| Formula | Symmetry | Case | Theory | Valence band maximum below the vacuum level [eV] |
|---|---|---|---|---|
| (010)-oriented BaAu$_{2}$PbO$_{4}$ surface | C2/m, No. 12 | 7.6 Å thick film | revPBE | 4.4 |
| Na3HF2 | C2/m | (001) surface, 6.3 Å film | DFT-PBEsol | 4.8 |